{"formula": "ordered Sn0.5Ge1.5SiN4", "sg": "Pm", "case": "[001]–[010] shear strain: +4.5%", "xc": "DFT (PBE)", "remark": "doubtful", "hole mass (harmonic mean over directions) [m_e]": 2.029}